Computed values

Within r²SCAN, an O atom (bonded to 1 In, 1 Ga and 2 Zn; 2.85 Å from the defect) at an O vacancy holding one H (charge -1; as H on metal; the missing O was bonded to 1 Ga and 2 Zn; nearest metals Ga at 1.8 Å, Zn at 2.0 Å, Zn at 2.6 Å, Zn at 3.2 Å and Zn at 3.7 Å) in In-Ga-Zn oxide (amorphous, 1:1:2 metal atomic ratio) (remark: not checked against measurements; a learned potential made the glass; it may ionize in a larger cell; metals trap two of the electrons, and in HSE06 such forms are almost never as stable as charge +1; includes a lasting rearrangement of the glass; without the cell's charged background, about 0.2 eV higher per unit of positive charge; with the core hole its sign may differ) is found to have an initial-state chemical shift of the O 1s binding energy from its mean in the defect-free film of 0.21 eV and an O 1s BE shift (initial state only, same atom, defective minus pristine) of 0.01 eV.
Within r²SCAN, an O atom (bonded to 3 Ga; 3.16 Å from the defect) at an O vacancy holding two H (charge +2; as one H on metal and a hydroxyl; the missing O was bonded to 3 Ga; nearest metals Ga at 1.8 Å, Ga at 1.9 Å, Ga at 2.2 Å, Ga at 2.8 Å and Ga at 2.9 Å) in amorphous Ga₂O₃ (remark: not checked against measurements; a learned potential made the glass; without the cell's charged background, about 0.2 eV higher per unit of positive charge; with the core hole its sign may differ) is found to have an initial-state chemical shift of the O 1s binding energy from its mean in the defect-free film of 0.15 eV and an O 1s BE shift (initial state only, same atom, defective minus pristine) of 0.02 eV.
Within r²SCAN, an O atom (bonded to 1 In and 2 Ga; 2.85 Å from the defect) at an O vacancy holding one H (charge +1; as H on metal; the missing O was bonded to 1 In, 2 Ga and 1 Zn; nearest metals Ga at 1.9 Å, Ga at 2.2 Å, In at 2.3 Å, Zn at 2.5 Å and Ga at 3.0 Å) in amorphous InGaZnO₄ with a low mass density of 4.75 g cm⁻³ (remark: not checked against measurements; a learned potential made the glass; without the cell's charged background, about 0.2 eV higher per unit of positive charge; with the core hole its sign may differ) is found to have an initial-state chemical shift of the O 1s binding energy from its mean in the defect-free film of -0.03 eV and an O 1s BE shift (initial state only, same atom, defective minus pristine) of 0.02 eV.
An O atom (bonded to 2 In and 2 Zn; 3.06 Å from the defect) at an O vacancy holding one H (charge -1; as H on metal; the missing O was bonded to 1 In, 2 Ga and 1 Zn; nearest metals Zn at 1.8 Å, In at 2.2 Å, Ga at 2.4 Å, Ga at 3.1 Å and Zn at 3.4 Å) in In-Ga-Zn oxide (amorphous, 1:2:1 metal atomic ratio) was studied in r²SCAN (remark: not checked against measurements; a learned potential made the glass; it may ionize in a larger cell; metals trap two of the electrons, and in HSE06 such forms are almost never as stable as charge +1; without the cell's charged background, about 0.2 eV higher per unit of positive charge; with the core hole its sign may differ), where its initial-state chemical shift of the O 1s binding energy from its mean in the defect-free film equals 0.18 eV and its O 1s BE shift (initial state only, same atom, defective minus pristine) equals 0.15 eV.